Mo$_{2}$WV$_{2}$ (R$\bar{3}$m) / PBEsol / DOS within ~0.2 eV of E$_{F}$ 0.579 states/eV per atom
Al$_{2}$InC (P6$_{3}$/mmc) / LDA / DOS within ~0.2 eV of E$_{F}$ 0.144 states/eV per atom
AuRu$_{4}$Sc$_{5}$ (P4/mmm) / SOGGA / DOS within ~0.2 eV of E$_{F}$ 0.629 states/eV per atom
RhSc$_{3}$ (Pnma), (010) slab, 4.2 Å thick film / HSE06 / DOS within ~0.2 eV of E$_{F}$ 0.540 states/eV per atom